compound & symmetry & case & functional & remark & result \\
\hline
clean Ru(0001) & - & ordered monolayer of the amine C6H7N (R-NH2 → RNH2*, R = phenyl) & optB88-vdW on rev-vdW-DF2 geometries & not checked against measurements; a small difference, which magnifies errors & energy change per molecule added on taking the packing density from 3.17 to 3.97 per nm² (negative if energy is released) -1.0 eV \\
CoSi2 & Fm-3m & Mo on Co's site & optB86b-vdW on r²SCAN geometries & not checked against measurements & dissolution energy of Mo with elemental bulk Mo and Co as reference states 2.73 eV \\
interstitial Sn in a-SiN:H with 20 at.% H & - & defect charge 0, energetically preferred site of each cell, arithmetic mean over cells & r2SCAN & the glass is a bond-switching model; the guest binds to a flaw of the glass in some cells & net Bader charge of Sn 1.10 e; net spin moment 0 μB \\
Ge_BV_N centre in freestanding single-layer hexagonal BN & - & - & r²SCAN+rVV10 & not checked against measurements & association energy (positive = bound) for neutral pair from neutral constituents 4.29 eV \\
methylated amorphous SiO₂ with 2.8 Si-CH₃/nm² and 1.4 OH/nm² (model of SiOCH) & - & reaction O-[C3H9Si]* + Ru(EtCp)(dmpd) → O-Ru(EtCp)* + [C3H9Si]dmpd (Ru(EtCp)(dmpd) = (2,4-dimethylpentadienyl)(ethylcyclopentadienyl)ruthenium) at a full inhibitor layer of (dimethylamino)trimethylsilane (bound by SiMe3(NMe2) + H* → SiC3H9* + C2H7N; 0.7 per nm²), 1.45 nm² slab cell, gas phase at 10 Pa & transition-state theory on r²SCAN+rVV10 & not checked against measurements; one patch of a glass that a learned potential made; the slab may have a lower form; with estimated vibrations & log10 of the first-order pre-exponential factor for reaction of the adsorbed species in s⁻¹ at 250 °C 13.7; log10(k/s⁻¹) from the adsorbed state at 250 °C -17.0 \\
Ir(111), with a quarter layer of O in fcc hollows (2×2) & - & C atom (in C2H5; bonded to 2 H and C, and to Ir of the surface) of reacted ZnEt2 (split into C2H5Zn (on Ir) and C2H5 (on Ir)), coverage 0.98 per nm² & RPBE ΔSCF on r²SCAN+rVV10 geometries & not checked against measurements; other products may be lower & core-level C 1s binding-energy shift (relative to C bonded to 2 H, C and Zn in gaseous ZnEt2, after adding the adsorbate-free surface's work function) -1.14 eV \\
monoclinic HfO2 & P21/c & Nb on Hf's site next to interstitial N, charge +4, C1 symmetry, atom: the defect's N, with 3 O, 1 Nb and 2 Hf as neighbours & r2SCAN & - & Einstein frequency along the stiffest axis (all other atoms fixed) 895 cm-1; single-atom vibrational frequency along the axis of intermediate stiffness with all other atoms frozen 729 cm-1; single-atom vibrational frequency in the softest direction with all other atoms frozen 660 cm-1 \\
amorphous In-Ga-Zn oxide (In:Ga:Zn = 1:1:4) & - & O atom (bonded to 4 Zn at 1.97 to 2.07 Å), defect-free, quenched sample 3 & r²SCAN with semicore states & such values missed their lab check; a learned potential made the glass; the sign means little, as η is near 1 & ¹⁷O quadrupolar coupling constant C_Q 3.30 MHz \\
elementary step Rh(CH₃)F₅* + * → RhF₅* + CH₃* on Rh(111) & - & - & RPBE//rev-vdW-DF2 & a much lower path may exist & Ea from the adsorbed reactant 1.73 eV \\
the reaction CH3CH2CHC* → CH3CHCHC* + H* on Al/Sc-terminated Al3Sc(111) & - & - & r²SCAN+rVV10//rev-vdW-DF2 & the same calculation in rev-vdW-DF2 missed its lab check & Ea from the adsorbed reactant 0.67 eV \\
gas-phase reaction GeMe2(OH)2 → GeMe(OH)2 + Me & - & - & a collision-limit estimate on r²SCAN-D4//PBE0-D3(BJ) & not checked against measurements & log10 of the upper limit to the high-pressure-limit rate constant (s⁻¹) at 200 °C -15.0; log10 of the upper limit to the high-pressure-limit rate constant (s⁻¹) at 300 °C -9.1; log10 of the upper limit to the high-pressure-limit rate constant (s⁻¹) at 400 °C -5.0 \\
gas-phase electron-impact dissociative ionization VO(OH)₃ + e⁻ → OH⁺ + VO(OH)₂ + 2e⁻ & - & - & ωB97M-V//ωB97X-D3(BJ) & not checked against measurements; unsure, as CCSD(T) disagrees & thermodynamic threshold (T = 0 K) 16.82 eV \\